Calculated properties

At the r2SCAN+rVV10 level, La2RuC (Immm) shows an energy of exfoliation of 67.9 meV Å⁻², an energy of exfoliation of 248 meV/atom, a monolayer density of states at the Fermi level of 0.87 per eV per atom, a monolayer work function of 3.12 eV and a geometric thickness of one layer (without vdW radii) of 3.46 angstrom.

According to r2SCAN+U+rVV10, V3OI7 (P3m1) has an energy of exfoliation of 14.0 meV Å⁻², an energy of exfoliation of 64 meV/atom and a vacuum level difference between the two sides of the monolayer of 0.18 eV.